First-principles data

- gadolinium oxyhydride (F-43m): r2SCAN shifted to the HSE06 gap zero-frequency electronic refractive index 2.09, high-frequency relative permittivity 4.37, index of refraction n for 589 nm light 2.14, V-number 28, photon energy hν at the 1 per micron onset of direct absorption 4.88 eV, calculated onset energy in excess of the band gap E$_{g}$ 0.19 eV
- C$_{22}$H$_{32}$S$_{4}$ (P-1): r2SCAN+rVV10 shifted to the HSE06 gap zero-frequency electronic refractive index 1.81, high-frequency relative permittivity 3.29, index of refraction n for 589 nm light 1.88, long-wavelength Δn 0.269, refractive-index anisotropy at 589 nm 0.336, photon energy hν at the 1 per micron onset of direct absorption 2.70 eV
- Nb$_{3}$ScSe$_{6}$ (P6$_{3}$/mcm): r2SCAN shifted to the HSE06 gap zero-frequency electronic refractive index 3.68, high-frequency relative permittivity 13.5, index of refraction n for 589 nm light 4.32, long-wavelength Δn 0.478, refractive-index anisotropy at 589 nm 0.857, photon energy hν at the 1 per micron onset of direct absorption 1.17 eV
- CsNpP$_{2}$O$_{8}$ (P-3): r2SCAN shifted to the HSE06 gap zero-frequency electronic refractive index 1.74, high-frequency relative permittivity 3.02, index of refraction n for 589 nm light 1.79, long-wavelength Δn 0.019, refractive-index anisotropy at 589 nm 0.017, V-number 18
- K2NiF4-type calcium orthogermanate (I4/mmm): r2SCAN shifted to the HSE06 gap zero-frequency electronic refractive index 1.86, high-frequency relative permittivity 3.45, index of refraction n for 589 nm light 1.88, long-wavelength Δn 0.027, refractive-index anisotropy at 589 nm 0.029, V-number 49
- C$_{30}$H$_{30}$O$_{6}$S$_{2}$ (C2): r2SCAN+rVV10 shifted to the HSE06 gap zero-frequency electronic refractive index 1.77, high-frequency relative permittivity 3.14, index of refraction n for 589 nm light 1.81, long-wavelength Δn 0.133, refractive-index anisotropy at 589 nm 0.145, V-number 24
- Er$_{2}$BaTe$_{4}$ (Pnma): r2SCAN+rVV10 shifted to the HSE06 gap zero-frequency electronic refractive index 2.75, high-frequency relative permittivity 7.58, index of refraction n for 589 nm light 3.16, long-wavelength Δn 0.062, refractive-index anisotropy at 589 nm 0.153, photon energy hν at the 1 per micron onset of direct absorption 2.15 eV
- RuMgYb$_{2}$O$_{6}$ (R-3): r2SCAN shifted to the HSE06 gap zero-frequency electronic refractive index 2.81, high-frequency relative permittivity 7.87, long-wavelength Δn 1.359, refractive-index anisotropy at 589 nm 2.548, photon energy hν at the 1 per micron onset of direct absorption 1.89 eV, calculated onset energy in excess of the band gap E$_{g}$ 0.04 eV
- CsRbSnTe3 (P-1): r2SCAN+rVV10 shifted to the HSE06 gap zero-frequency electronic refractive index 2.34, high-frequency relative permittivity 5.46, index of refraction n for 589 nm light 2.78, long-wavelength Δn 0.143, refractive-index anisotropy at 589 nm 0.254, photon energy hν at the 1 per micron onset of direct absorption 1.96 eV
- Mn$_{3}$Nd$_{2}$Sb$_{4}$S$_{12}$ (P-1): r2SCAN shifted to the HSE06 gap zero-frequency electronic refractive index 3.01, high-frequency relative permittivity 9.06, index of refraction n for 589 nm light 3.50, long-wavelength Δn 0.268, refractive-index anisotropy at 589 nm 0.428, photon energy hν at the 1 per micron onset of direct absorption 2.10 eV
- Th$_{2}$KCs$_{3}$S$_{6}$ (C2/m): r2SCAN+rVV10 shifted to the HSE06 gap zero-frequency electronic refractive index 2.10, high-frequency relative permittivity 4.40, index of refraction n for 589 nm light 2.19, long-wavelength Δn 0.089, refractive-index anisotropy at 589 nm 0.105, V-number 16
- Np$_{2}$BiRb$_{3}$Te$_{6}$ (C2/m): r2SCAN+rVV10 shifted to the HSE06 gap zero-frequency electronic refractive index 2.61, high-frequency relative permittivity 6.80, index of refraction n for 589 nm light 2.97, long-wavelength Δn 0.281, refractive-index anisotropy at 589 nm 0.590, photon energy hν at the 1 per micron onset of direct absorption 2.36 eV
- C$_{3}$H$_{5}$N$_{5}$O$_{2}$ (C2/c): r2SCAN+rVV10 shifted to the HSE06 gap zero-frequency electronic refractive index 1.68, high-frequency relative permittivity 2.82, index of refraction n for 589 nm light 1.71, long-wavelength Δn 0.205, refractive-index anisotropy at 589 nm 0.217, V-number 34
- ErSm$_{2}$Rb$_{3}$Te$_{6}$ (C2/m): r2SCAN+rVV10 shifted to the HSE06 gap zero-frequency electronic refractive index 2.48, high-frequency relative permittivity 6.14, index of refraction n for 589 nm light 2.78, long-wavelength Δn 0.161, refractive-index anisotropy at 589 nm 0.296, photon energy hν at the 1 per micron onset of direct absorption 2.79 eV
- C32H30Si2 (P-1): r2SCAN+rVV10 shifted to the HSE06 gap zero-frequency electronic refractive index 2.12, high-frequency relative permittivity 4.49, index of refraction n for 589 nm light 2.04, long-wavelength Δn 0.831, refractive-index anisotropy at 589 nm 1.062, photon energy hν at the 1 per micron onset of direct absorption 1.01 eV
- Pb$_{3}$K$_{2}$Cl$_{8}$ (C2/m): r2SCAN shifted to the HSE06 gap + spin-orbit coupling zero-frequency electronic refractive index 1.84, high-frequency relative permittivity 3.38, index of refraction n for 589 nm light 1.90, long-wavelength Δn 0.023, refractive-index anisotropy at 589 nm 0.027, V-number 19
- C$_{9}$H$_{9}$N$_{3}$O$_{2}$S$_{2}$ (P-1): r2SCAN+rVV10 shifted to the HSE06 gap zero-frequency electronic refractive index 1.81, high-frequency relative permittivity 3.29, index of refraction n for 589 nm light 1.86, long-wavelength Δn 0.263, refractive-index anisotropy at 589 nm 0.297, V-number 24
- Y$_{2}$Ba$_{2}$O$_{5}$ (C2/m): r2SCAN shifted to the HSE06 gap zero-frequency electronic refractive index 1.93, high-frequency relative permittivity 3.71, index of refraction n for 589 nm light 1.96, long-wavelength Δn 0.021, refractive-index anisotropy at 589 nm 0.023, V-number 38
- ThBaNa$_{2}$Te$_{4}$ (P2/m): r2SCAN+rVV10 shifted to the HSE06 gap zero-frequency electronic refractive index 2.54, high-frequency relative permittivity 6.46, index of refraction n for 589 nm light 2.88, long-wavelength Δn 0.142, refractive-index anisotropy at 589 nm 0.227, photon energy hν at the 1 per micron onset of direct absorption 2.63 eV
- Sc$_{2}$Rb$_{2}$As$_{2}$O (I4/mmm): r2SCAN+rVV10 shifted to the HSE06 gap zero-frequency electronic refractive index 2.93, high-frequency relative permittivity 8.61, index of refraction n for 589 nm light 3.16, long-wavelength Δn 0.355, refractive-index anisotropy at 589 nm 0.703, photon energy hν at the 1 per micron onset of direct absorption 0.84 eV
- Na$_{2}$IrO$_{6}$H$_{6}$ (P-1): r2SCAN+rVV10 shifted to the HSE06 gap zero-frequency electronic refractive index 1.77, high-frequency relative permittivity 3.15, index of refraction n for 589 nm light 1.86, long-wavelength Δn 0.093, refractive-index anisotropy at 589 nm 0.135, photon energy hν at the 1 per micron onset of direct absorption 2.10 eV
- DyErY2N4 (P2/m): r2SCAN shifted to the HSE06 gap zero-frequency electronic refractive index 2.97, high-frequency relative permittivity 8.79, index of refraction n for 589 nm light 2.98, long-wavelength Δn 0.001, refractive-index anisotropy at 589 nm 0.005, photon energy hν at the 1 per micron onset of direct absorption 1.36 eV
- TlNaCs$_{2}$I$_{4}$ (P2/m): r2SCAN shifted to the HSE06 gap + spin-orbit coupling zero-frequency electronic refractive index 1.90, high-frequency relative permittivity 3.62, index of refraction n for 589 nm light 1.98, long-wavelength Δn 0.028, refractive-index anisotropy at 589 nm 0.036, V-number 16
- NpPa$_{3}$Rb$_{4}$O$_{12}$ (Im-3m): r2SCAN shifted to the HSE06 gap zero-frequency electronic refractive index 1.95, high-frequency relative permittivity 3.80, index of refraction n for 589 nm light 1.99, V-number 36, photon energy hν at the 1 per micron onset of direct absorption 4.47 eV, calculated onset energy in excess of the band gap E$_{g}$ 1.15 eV
- TaAm$_{2}$YO$_{6}$ (P2$_{1}$/c): r2SCAN shifted to the HSE06 gap zero-frequency electronic refractive index 2.56, high-frequency relative permittivity 6.54, index of refraction n for 589 nm light 3.33, long-wavelength Δn 0.087, refractive-index anisotropy at 589 nm 0.082, photon energy hν at the 1 per micron onset of direct absorption 1.76 eV
- ZnCu$_{2}$GeSe$_{2}$S$_{2}$ (Fmm2): r2SCAN shifted to the HSE06 gap zero-frequency electronic refractive index 2.88, high-frequency relative permittivity 8.28, index of refraction n for 589 nm light 3.27, long-wavelength Δn 0.185, refractive-index anisotropy at 589 nm 0.388, photon energy hν at the 1 per micron onset of direct absorption 1.21 eV
- In$_{3}$I$_{2}$Cl (I4/mmm): r2SCAN+rVV10 shifted to the HSE06 gap zero-frequency electronic refractive index 2.63, high-frequency relative permittivity 6.91, index of refraction n for 589 nm light 3.02, long-wavelength Δn 0.009, refractive-index anisotropy at 589 nm 0.092, photon energy hν at the 1 per micron onset of direct absorption 1.45 eV
- CrP5O15 (Pc): r2SCAN+U+rVV10 shifted to the HSE06 gap zero-frequency electronic refractive index 1.73, high-frequency relative permittivity 3.01, index of refraction n for 589 nm light 1.58, long-wavelength Δn 0.181, refractive-index anisotropy at 589 nm 0.355, photon energy hν at the 1 per micron onset of direct absorption 1.68 eV
- ZnSnS$_{3}$O$_{12}$ (R3c): r2SCAN shifted to the HSE06 gap zero-frequency electronic refractive index 1.60, high-frequency relative permittivity 2.58, index of refraction n for 589 nm light 1.62, long-wavelength Δn 0.004, refractive-index anisotropy at 589 nm 0.006, V-number 60
- AsS$_{2}$ (P2$_{1}$): r2SCAN+rVV10 shifted to the HSE06 gap zero-frequency electronic refractive index 2.79, high-frequency relative permittivity 7.78, index of refraction n for 589 nm light 3.12, long-wavelength Δn 0.142, refractive-index anisotropy at 589 nm 0.117, photon energy hν at the 1 per micron onset of direct absorption 2.13 eV
- BaCs$_{2}$I$_{2}$Cl$_{2}$ (I4/mmm): r2SCAN+rVV10 shifted to the HSE06 gap zero-frequency electronic refractive index 1.69, high-frequency relative permittivity 2.87, index of refraction n for 589 nm light 1.73, long-wavelength Δn 0.038, refractive-index anisotropy at 589 nm 0.044, V-number 29
- Hf$_{2}$ON$_{2}$ (C2): r2SCAN shifted to the HSE06 gap zero-frequency electronic refractive index 2.52, high-frequency relative permittivity 6.35, index of refraction n for 589 nm light 2.63, long-wavelength Δn 0.118, refractive-index anisotropy at 589 nm 0.137, V-number 18